[r²SCAN] monoclinic Lu₆WO₁₂ [P2₁/c, No. 14]: ρ = 9.67 g/cm^3, energy above the convex hull of competing phases = 43 meV per atom, cohesive energy per atom = 7.13 eV atom⁻¹